First-principles data

monoclinic Y-Co-Zn compound Y₄CoZn (C2/c) was studied in r²SCAN, where its magnetic moment equals 0.00 Bohr magnetons per atom.

RbYbF3 (Pm-3m) was studied in r²SCAN, where its volume-specific absorption cross-section σ_abs/V of a small sphere in H₂O (400–700 nm) equals 4.1 μm²/μm³ and its volume-specific absorption cross-section σ_abs/V of a small sphere in H₂O (700–1350 nm) equals 1.4 μm²/μm³.